First-principles data

We ran DFT-HSE06 on ZrPa2Na3Te6 [C2/m, no. 12] and found that its theoretical bandgap energy is 0.23 eV.

When Ce2Co15Ga2 [R-3m] is calculated with DFT-r2SCAN, the Ga 4s orbital occupancy per atom is 1.3, the gallium 4s band centre (filled states only, Fermi level at zero) is -7.44 eV, the Ga 4p orbital occupancy per atom is 2.6 and the gallium 4p band centre (filled states only, Fermi level at zero) is -4.37 eV.

We ran r2SCAN+rVV10 on CuTl3Te2Se6 [C2/m, no. 12] and found that its tellurium 5s band centre (filled states only, Fermi level at zero) is -11.99 eV, its Te 5p orbital occupancy per atom is 3.3, its Se 4p orbital occupancy per atom is 4.5 and its selenium 4p band centre (filled states only, Fermi level at zero) is -3.21 eV.

When Ca7Ge2NbN9 [P2_1/m, no. 11] is calculated with DFT-r2SCAN, the electron effective mass along b is 0.44 m_e, the electron effective mass me* at 15° to [10−1] is 1.2 m_e and the electron effective mass me* at 7° to [101] is 2.9 m_e.

When SrAsH [R3m, no. 160] is calculated with DFT-HSE06, the theoretical bandgap energy is 1.33 eV.

We ran DFT-r2SCAN on CoUSe3 [Pnma] and found that its spontaneous magnetization is 0.33 T and its spin polarization ratio at the Fermi level is 100 %.

When InScSr2S5 [Cmc2_1, no. 36] is calculated with DFT-r2SCAN, the V/N is 23.7 Å³ per atom.

We ran r2SCAN+rVV10 on Sn-119 Mossbauer data on Sn2Cs3I2Br5 [I4/mmm, no. 139] and found that its Sn isomer shift relative to CaSnO3 or SnO2 is 4.02 mm/s, its ΔEQ(Sn) is 0.15 mm/s, its tin electric field gradient (Vzz) is -1.87 ×10²¹ V/m² and its ηQ(Sn) is 0.00.

When BiMnSnO6 [Pc] is calculated with r2SCAN+U, the stiffness coefficient c44 is 83.3 GPa, the stiffness coefficient c55 is 81.6 GPa, the stiffness coefficient c66 is 142 GPa, the stiffness coefficient c15 is 3.2 GPa, the stiffness coefficient c25 is 5.8 GPa and the stiffness coefficient c35 is -13.8 GPa.

We ran DFT-r2SCAN on Pd2CaF8 [C2/m, no. 12] and found that its net spin moment is 0.00 μ_B/atom.

When K2MnH5 [P4/mmm] is calculated with DFT-r2SCAN, the average Bader charge of K is 0.82 e, the average Bader charge of Mn is 1.13 e and the average Bader charge of H is -0.55 e.

When La3Te4O10Cl5 [P-1, no. 2] is calculated with DFT-r2SCAN, the enthalpy of formation is -2.08 eV per atom.

We ran DFT-r2SCAN on CuHfGe [I4/mmm, no. 139] and found that its B0 is 148 GPa.

When C10H10F3NO7 [P-1] is calculated with r2SCAN+rVV10, the C 2p orbital occupancy per atom is 2.3, the barycentre of the filled part of the C 2p band referenced to the valence band edge Ev is -5.16 eV, the H 1s orbital occupancy per atom is 0.7, the barycentre of the filled part of the H 1s band referenced to the valence band edge Ev is -5.13 eV, the O 2p orbital occupancy per atom is 4.6 and the barycentre of the filled part of the O 2p band referenced to the valence band edge Ev is -3.21 eV.

We ran DFT-r2SCAN on Y2PdZn5 [Cmcm] and found that its Y 4d orbital occupancy per atom is 2.4, its yttrium 4d band centre (filled states only, Fermi level at zero) is -2.09 eV, its Pd 4d orbital occupancy per atom is 9.4, its palladium 4d band centre (filled states only, Fermi level at zero) is -3.19 eV, its Zn 3d orbital occupancy per atom is 10 and its zinc 3d band centre (filled states only, Fermi level at zero) is -7.43 eV.

We ran DFT-r2SCAN on SnGa4S7 [Pmn2_1, no. 31] and found that its Ga 4s orbital occupancy per atom is 1.0, its barycentre of the filled part of the Ga 4s band referenced to the valence band edge Ev is -7.42 eV, its Ga 4p orbital occupancy per atom is 1.7, its Sn 5s orbital occupancy per atom is 1.9, its barycentre of the filled part of the Sn 5s band referenced to the valence band edge Ev is -4.80 eV and its Sn 5p orbital occupancy per atom is 1.5.

We ran DFT-r2SCAN on the 99Ru Mössbauer spectrum of NiRuPt14 [Amm2] and found that its δIS (Ru, rel. to Ru metal) is -0.36 mm/s, its nuclear quadrupole coupling constant of ruthenium is -0.04 mm/s, its ruthenium electric field gradient (Vzz) is -0.52 ×10²¹ V/m² and its ηQ(Ru) is 0.24.

When Sc5Sb4S [I4/mmm, no. 139] is calculated with DFT-r2SCAN, the G is 44.1 GPa, the tensile modulus is 110 GPa, the Poisson's coefficient ν is 0.25, the mass density is 5.15 g cm⁻³, the inverse volume compressibility is 73.2 GPa and the elastic anisotropy index Aᵁ is 0.82.

We ran DFT-r2SCAN on In2RuCe [Cmcm, no. 63] and found that its reflectivity for light of wavelength 450 nm is 46 %, its reflectivity for light of wavelength 550 nm is 50 %, its reflectivity for light of wavelength 633 nm is 52 % and its reflectivity for light of wavelength 650 nm is 53 %.

When K2MnI2Cl2 [C2/m] is calculated with r2SCAN+U+rVV10, the site-averaged Mn spin moment (incl. induced contributions) is 5 μ_B.

When Cu2PtBr5 [P1] is calculated with r2SCAN+rVV10, the electron DOS effective mass is 3.1 m_e, the CB effective density of states at 300 K is 1.4e+20 cm⁻³, the spacing of the two lowest conduction bands in the spin channel of the CBM is 0.69 eV, the hole mass is 2.5 m_e, the valence band DOS mass is 6.2 m_e and the effective density of states in the valence band at 300 K is 3.8e+20 cm⁻³.

We ran r2SCAN+rVV10 on indium arsenide (InAs) [P4_2/mnm, no. 136] and found that its In 5s orbital occupancy per atom is 1.1, its barycentre of the filled part of the In 5s band referenced to the valence band edge Ev is -5.76 eV, its In 5p orbital occupancy per atom is 1.6, its As 4s orbital occupancy per atom is 1.5, its barycentre of the filled part of the As 4s band referenced to the valence band edge Ev is -10.55 eV and its As 4p orbital occupancy per atom is 3.8.

We ran DFT-r2SCAN on Cu2PdNi [Pmmn, no. 59] and found that its Ni 3d orbital occupancy per atom is 8.9, its nickel 3d band centre (filled states only, Fermi level at zero) is -1.61 eV, its Pd 4d orbital occupancy per atom is 9.5, its palladium 4d band centre (filled states only, Fermi level at zero) is -3.24 eV, its Cu 3d orbital occupancy per atom is 9.8 and its copper 3d band centre (filled states only, Fermi level at zero) is -2.67 eV.

We ran r2SCAN+U on FeMn7Ca4Sr4O24 [Cm, no. 8] and found that its Sr 4d PDOS at EF (states/eV/Sr atom) is 0.003, its Ca 3d PDOS at EF (states/eV/Ca atom) is 0.003, its Mn 3d PDOS at EF (states/eV/Mn atom) is 0.021, its Fe 3d PDOS at EF (states/eV/Fe atom) is 0.20 and its O 2p PDOS at EF (states/eV/O atom) is 0.058.

When AlGa2Fe6 [C2/m, no. 12] is calculated with DFT-r2SCAN, the local magnetic moment on Ga is -0.10 μ_B and the local magnetic moment on Al is -0.12 μ_B.

We ran DFT-r2SCAN on IrFe3Zr2 [R-3m, no. 166] (remark: metallic, and in good metals electrons carry most of the heat) and found that its Pugh ratio (K/G) is 1.96, its speed of sound (longitudinal) is 5.32 km s⁻¹, its vt is 2.93 km s⁻¹, its average elastic wave velocity vm is 3.27 km s⁻¹, its Debye temperature TD is 390 K and its glass limit of κ_lat is 1.0 W/(m K).

We ran DFT-r2SCAN on Ba4Rh3NbO12 [R-3m] and found that its L* (CIELAB colour) is 51, its color coordinate a* is -1, its CIELAB b* (+ yellow, − blue) is -6 and its metric chroma C*ab is 6.

We ran DFT-r2SCAN on AuNi8 [I4/mmm, no. 139] and found that its Drude plasma frequency is 6.29 eV, its root-mean-square Fermi velocity is 3.74 ×10⁵ m/s, its ρ0λ product is 6.82 ×10⁻¹⁶ Ω m², its smallest principal plasma frequency is 5.99 eV, its largest intraband plasma frequency is 6.43 eV and its best-axis ρλ is 6.80 ×10⁻¹⁶ Ω m².

When NiMn(PO4)2 [R3] is calculated with r2SCAN+U, the net spin moment is 0.14 μ_B/atom.

We ran DFT-r2SCAN on Ga5Cu6Sc3 [Immm, no. 71] and found that its hyperbolic bandwidth is 0.00 eV and its mean ε2 over 800–2500 nm (interband only, no Drude term) is 42.

When lithium tartrate (C4H4Li2O6) [C2, no. 5] is calculated with r2SCAN+SOC, the magnitude of the valence-band spin splitting is 1 meV and the conduction band spin-splitting energy is 0.00 meV.

When Ca4Ni3Ga [Pmm2] is calculated with DFT-r2SCAN, the unscreened Drude ħω_p is 3.12 eV, the minimum unscreened plasma energy over polarizations is 1.41 eV, the lowest plasmon energy is 7.05 eV, the plasmonic FOM (−Re ε/Im ε) at 633 nm is 0.27, the solar absorptivity of the opaque material is 42 % and the luminous transmittance T_lum for a 10 nm thin film is 33 %.